monoclinic Rb₂CdZn₂S₄ (No. 12) | r2SCAN+rVV10 | average QTAIM charge of Rb 0.81 e | average QTAIM charge of Cd 0.97 e | average QTAIM charge of Zn 0.92 e | average QTAIM charge of S -1.11 e
tetragonal Ni₅Cu (No. 123) | r2SCAN | average QTAIM charge of Ni 0.00 e | average QTAIM charge of Cu 0.02 e
AgPd4Te8 (F-43m) | r2SCAN+rVV10 | average QTAIM charge of Ag 0.06 e | average QTAIM charge of Pd -0.12 e | average QTAIM charge of Te 0.06 e
orthorhombic Y₃NS₃ (No. 62) | r2SCAN | average QTAIM charge of Y 2.02 e | average QTAIM charge of N -1.82 e | average QTAIM charge of S -1.42 e
orthorhombic Dy₃Ga₅ (No. 62) | r2SCAN | average QTAIM charge of Dy 1.44 e | average QTAIM charge of Ga -0.86 e
TaNi9Si2 (P4/mmm) | r2SCAN | average QTAIM charge of Ta 1.37 e | average QTAIM charge of Ni -0.24 e | average QTAIM charge of Si 0.38 e
triclinic Rh₂IrPt₆ (No. 2) | r2SCAN | average QTAIM charge of Rh 0.27 e | average QTAIM charge of Ir 0.13 e | average QTAIM charge of Pt -0.11 e
tetragonal Cu₅AuGe₂ (No. 139) | r2SCAN | average QTAIM charge of Cu 0.12 e | average QTAIM charge of Au -0.60 e | average QTAIM charge of Ge 0.00 e
orthorhombic YNiAl₃ (No. 62) | r2SCAN | average QTAIM charge of Y 1.49 e | average QTAIM charge of Ni -3.66 e | average QTAIM charge of Al 0.72 e
La3Bi7 (Cmmm) | r2SCAN+rVV10 | average QTAIM charge of La 1.43 e | average QTAIM charge of Bi -0.61 e
RbBi (P21/c) | r2SCAN+rVV10 | average QTAIM charge of Rb 0.72 e | average QTAIM charge of Bi -0.72 e
Pd2Si3 (P63/mmc) | r2SCAN | average QTAIM charge of Pd -0.86 e | average QTAIM charge of Si 0.57 e
orthorhombic Ca₃Bi₂F (No. 62) | r2SCAN+rVV10 | average QTAIM charge of Ca 1.44 e | average QTAIM charge of Bi -1.71 e | average QTAIM charge of F -0.91 e
monoclinic Y₂TeO₆ (No. 14) | r2SCAN | average QTAIM charge of Y 2.29 e | average QTAIM charge of Te 3.43 e | average QTAIM charge of O -1.34 e
rhombohedral lead fluorosilicate (No. 166) | r2SCAN | average QTAIM charge of Pb 1.72 e | average QTAIM charge of Si 3.41 e | average QTAIM charge of F -0.86 e
orthorhombic Hg₃TeCl₄ (No. 61) | r2SCAN+rVV10 | average QTAIM charge of Hg 0.62 e | average QTAIM charge of Te 0.28 e | average QTAIM charge of Cl -0.54 e
monoclinic LiCd₂InSe₄ (No. 8) | r2SCAN+rVV10 | average QTAIM charge of Li 0.88 e | average QTAIM charge of Cd 0.80 e | average QTAIM charge of In 1.17 e | average QTAIM charge of Se -0.91 e
triclinic C₂₀H₂₀N₂NiO₁₀ (No. 2) | r2SCAN+rVV10 | average QTAIM charge of N -1.35 e | average QTAIM charge of H 0.35 e | average QTAIM charge of Ni 1.38 e | average QTAIM charge of C 0.35 e | average QTAIM charge of O -1.26 e
tetragonal Mn₂Pd₉Sb (No. 123) | r2SCAN | average QTAIM charge of Mn 0.96 e | average QTAIM charge of Pd -0.29 e | average QTAIM charge of Sb 0.69 e
cubic MoMnIrGe (No. 216) | r2SCAN | average QTAIM charge of Mo 0.38 e | average QTAIM charge of Mn 0.66 e | average QTAIM charge of Ir -1.17 e | average QTAIM charge of Ge 0.13 e
orthorhombic Hf₂Cr₄Si₅ (No. 72) | r2SCAN | average QTAIM charge of Hf 1.44 e | average QTAIM charge of Cr 0.47 e | average QTAIM charge of Si -0.95 e
tetragonal Mg₂IrH₅ (No. 107) | r2SCAN | average QTAIM charge of Mg 1.68 e | average QTAIM charge of Ir -1.23 e | average QTAIM charge of H -0.43 e
orthorhombic KDyMnSe₃ (No. 63) | r2SCAN+rVV10 | average QTAIM charge of K 0.83 e | average QTAIM charge of Dy 1.87 e | average QTAIM charge of Mn 1.01 e | average QTAIM charge of Se -1.24 e
orthorhombic InAlS₃ (No. 36) | r2SCAN+rVV10 | average QTAIM charge of In 1.47 e | average QTAIM charge of Al 2.34 e | average QTAIM charge of S -1.27 e